Co3Ni2Cu2 (R3m), external pressure of 9 GPa by DFT (r2SCAN) => ΔV/V_0 -4.084 %
In3GaSe3S (Cm), +2% isotropic strain within the (100) plane by rev-vdW-DF2 => cell volume per atom 28.5 Å3/atom
manganese aluminum (MnAl) (Pm-3m) by DFT (PBEsol) => net magnetization 0.92 μB/atom
Nb2NiSb (P21/m) by DFT (r2SCAN) => density 8.791 g/cm3, nearest-neighbor distance averaged over all atoms 2.538 Å, unit-cell parameter a 5.592 Å, b lattice parameter 3.745 Å, unit-cell parameter c 6.955 Å, cell angle beta (conventional cell) 108.2 degrees
ZrNbPt12Sb2 (I4/mmm) by DFT (r2SCAN) => single-crystal elastic constant C33 308.1 GPa, single-crystal elastic constant C44 73.41 GPa, ν_VRH 0.384, polycrystalline longitudinal sound velocity 4.082 km/s, transverse acoustic velocity v_T in polycrystalline form 1.773 km/s, Debye temperature Θ_D from the average sound velocity 234.9 K
In3AlSb4 (Amm2), in the unit cell of Ga3AlSb4 by DFT (r2SCAN) => nearest-neighbor distance averaged over all atoms 2.626 Å, mean bond length between the In site and its 4 nearest neighbours 2.692 Å
Mg2AgF5 (Cmcm), +2% isotropic strain within the (001) plane by hybrid DFT (HSE06) => cell volume per atom 13.0 Å3/atom
Rb2SiSb2 (Ibam) by DFT (LDA) => calculated band-gap energy 0.45 eV